IrCoNiSi₆ in I4mm ((001)-plane biaxial strain: +3%) was studied in AM05, where its mean density of states in a window of roughly ±0.2 eV centred on E_F equals 0.289 states/eV per atom.
Within DFT (PBEsol), CoNi₂Si₆ in Immm ((001)-plane biaxial strain: -1.5%, cell clamped out of plane) is found to have a mean density of states in a window of roughly ±0.2 eV centred on E_F of 0.134 states/eV per atom, a strain energy per atom of 7.704 meV/atom and a mean in-plane stress σ_∥ (positive = tensile) of -6.768 GPa.
Within PBE+SOC, L10 AuCu in P4/mmm ((001)-plane biaxial strain: +0.5%) is found to have a mean density of states in a window of roughly ±0.2 eV centred on E_F of 0.303 states/eV per atom.
Within DFT (PBE), NbMoSe2Te2 in P3m1 is found to have a mean density of states in a window of roughly ±0.2 eV centred on E_F of 0.577 states/eV per atom.